DFT results

| crystal | space group | case | theory | direction-averaged hole mass m<sub>h</sub> (harmonic mean) [m0] |
|---|---|---|---|---|
| B1 magnesium selenide | - | - | SCAN | 0.402 |
| orthorhombic GeS | Pnma | sheet, 1 layer | rVV10 | 0.384 |